Computed values

Task: estimate the MACE-MPA-0 (machine-learned potential) result for Pb4Sn3Se7 in R-3m, rhombohedral (R-3m ordered phase, 14% dissimilar pairs).
Answer: energy relative to the R-3m ordering with 43% unlike pairs -0.451 meV atom⁻¹

Task: estimate the MACE-MPA-0 (machine-learned potential) result for Mg4Zn3O7 in R-3m, rhombohedral (R-3m ordered phase, 29% dissimilar pairs).
Answer: energy relative to the R-3m ordering with 43% unlike pairs 2.207 meV atom⁻¹